Calculated properties

A two-dimensional (2D) nanosheet of trigonal MoSeTe (P$\bar{3}$m1) (number of layers: 1) was studied in LDA (remark: doubtful), where its ionization potential equals 5.58 eV.